Task: estimate the r2SCAN result for orthorhombic CrIr5 [Cmmm].
Answer: ⟨q_Bader⟩(Cr) 1.14 e and ⟨q_Bader⟩(Ir) -0.23 e

Q: What does r2SCAN give for rhombohedral Cs2Tl3AgF12 [R-3m]?
A: The ⟨q_Bader⟩(Cs) is 0.95 e, the ⟨q_Bader⟩(Tl) is 1.93 e, the ⟨q_Bader⟩(Ag) is 0.81 e and the ⟨q_Bader⟩(F) is -0.71 e.

Task: estimate the r²SCAN+U result for Mg2MnVO6 [P1].
Answer: ⟨q_Bader⟩(Mg) 1.76 e, ⟨q_Bader⟩(Mn) 1.84 e, ⟨q_Bader⟩(V) 2.36 e and ⟨q_Bader⟩(O) -1.29 e

Task: estimate the r2SCAN result for tetragonal Ca2Pd5Zn2Ga [P4/mbm].
Answer: ⟨q_Bader⟩(Ca) 1.38 e, ⟨q_Bader⟩(Pd) -0.69 e, ⟨q_Bader⟩(Zn) 0.16 e and ⟨q_Bader⟩(Ga) 0.37 e

Q: What does r2SCAN give for monoclinic Zr3CoSi3 [C2/m]?
A: The ⟨q_Bader⟩(Zr) is 1.40 e, the ⟨q_Bader⟩(Co) is -0.75 e and the ⟨q_Bader⟩(Si) is -1.16 e.

Q: What does r2SCAN give for hexagonal LaSn3 [P63/mmc]?
A: The ⟨q_Bader⟩(La) is 1.39 e and the ⟨q_Bader⟩(Sn) is -0.46 e.

Q: What does r²SCAN+rVV10 give for K3AlTe3 [P21/c]?
A: The ⟨q_Bader⟩(K) is 0.80 e, the ⟨q_Bader⟩(Al) is 1.98 e and the ⟨q_Bader⟩(Te) is -1.46 e.

Q: What does r2SCAN give for tetragonal ZrRh4Zn2Sn [P4/mmm]?
A: The ⟨q_Bader⟩(Zr) is 1.73 e, the ⟨q_Bader⟩(Rh) is -0.79 e, the ⟨q_Bader⟩(Zn) is 0.36 e and the ⟨q_Bader⟩(Sn) is 0.73 e.

Task: estimate the r²SCAN+rVV10 result for monoclinic C6H10N2S2 [C2/c].
Answer: ⟨q_Bader⟩(C) 0.29 e, ⟨q_Bader⟩(H) 0.07 e, ⟨q_Bader⟩(N) -1.26 e and ⟨q_Bader⟩(S) 0.03 e

Q: What does r²SCAN+rVV10 give for trigonal NaSrInBr6 [P-31c]?
A: The ⟨q_Bader⟩(Na) is 0.89 e, the ⟨q_Bader⟩(Sr) is 1.60 e, the ⟨q_Bader⟩(In) is 1.55 e and the ⟨q_Bader⟩(Br) is -0.67 e.

Task: estimate the r2SCAN result for orthorhombic TaNb2Si6 [C222].
Answer: ⟨q_Bader⟩(Ta) 0.95 e, ⟨q_Bader⟩(Nb) 0.90 e and ⟨q_Bader⟩(Si) -0.46 e

Task: estimate the r2SCAN result for orthorhombic Sc5Zr5As6 [Amm2].
Answer: ⟨q_Bader⟩(Sc) 1.40 e, ⟨q_Bader⟩(Zr) 0.94 e and ⟨q_Bader⟩(As) -1.95 e

Task: estimate the r²SCAN+rVV10 result for monoclinic SnSe3 [P21/m].
Answer: ⟨q_Bader⟩(Sn) 0.98 e and ⟨q_Bader⟩(Se) -0.33 e

Task: estimate the r²SCAN+rVV10 result for TaSe2 [C2/m].
Answer: ⟨q_Bader⟩(Ta) 1.61 e and ⟨q_Bader⟩(Se) -0.81 e

Task: estimate the r²SCAN+rVV10 result for monoclinic RbLaTiSe4 [P21/m].
Answer: ⟨q_Bader⟩(Rb) 0.83 e, ⟨q_Bader⟩(La) 1.87 e, ⟨q_Bader⟩(Ti) 1.65 e and ⟨q_Bader⟩(Se) -1.09 e

Task: estimate the r2SCAN result for apatite-type NaSr3Y(PO4)3F [P-3].
Answer: ⟨q_Bader⟩(Na) 0.90 e, ⟨q_Bader⟩(Sr) 1.69 e, ⟨q_Bader⟩(Y) 2.34 e, ⟨q_Bader⟩(P) 3.86 e, ⟨q_Bader⟩(O) -1.59 e and ⟨q_Bader⟩(F) -0.86 e

Task: estimate the r2SCAN result for tetragonal Y3Cu2 [P4/mbm].
Answer: ⟨q_Bader⟩(Y) 1.18 e and ⟨q_Bader⟩(Cu) -1.77 e

Task: estimate the r2SCAN result for trigonal ordered Ba0.75Sr0.25Mg2 [P3m1].
Answer: ⟨q_Bader⟩(Ba) 0.92 e, ⟨q_Bader⟩(Sr) 1.18 e and ⟨q_Bader⟩(Mg) -0.49 e

Q: What does r²SCAN+rVV10 give for Cs6Po2Se [Immm]?
A: The ⟨q_Bader⟩(Cs) is 0.73 e, the ⟨q_Bader⟩(Po) is -1.43 e and the ⟨q_Bader⟩(Se) is -1.50 e.

Task: estimate the r2SCAN result for cubic CeCu6O8Br [Fm-3m].
Answer: ⟨q_Bader⟩(Ce) 2.40 e, ⟨q_Bader⟩(Cu) 1.17 e, ⟨q_Bader⟩(O) -1.09 e and ⟨q_Bader⟩(Br) -0.71 e

Task: estimate the r2SCAN result for tetragonal Ca2CuGa7 [P-4m2].
Answer: ⟨q_Bader⟩(Ca) 1.39 e, ⟨q_Bader⟩(Cu) -0.34 e and ⟨q_Bader⟩(Ga) -0.35 e

Q: What does r2SCAN give for orthorhombic Sr4Al3Si [Pmm2]?
A: The ⟨q_Bader⟩(Sr) is 1.30 e, the ⟨q_Bader⟩(Al) is -0.97 e and the ⟨q_Bader⟩(Si) is -2.27 e.

Q: What does r²SCAN+rVV10 give for monoclinic PdTi2Se6 [C2/m]?
A: The ⟨q_Bader⟩(Pd) is 0.14 e, the ⟨q_Bader⟩(Ti) is 1.62 e and the ⟨q_Bader⟩(Se) is -0.56 e.

Q: What does r2SCAN give for tetragonal LaMg8Ir4 [I4/mmm]?
A: The ⟨q_Bader⟩(La) is 1.32 e, the ⟨q_Bader⟩(Mg) is 1.42 e and the ⟨q_Bader⟩(Ir) is -3.18 e.